DFT results

Formula	Symmetry	System	Method	Result
YGaAlN3	Cm	-0.75% uniaxial strain along [001]	PBE	elastic strain energy 0.460 meV per atom; uniaxial stress (+ tensile, − compressive) -1.339 GPa
K3MoF6	Fm-3m	at 15 GPa	HSE06@PBE	maximum atom-resolved spin moment 2.420 μB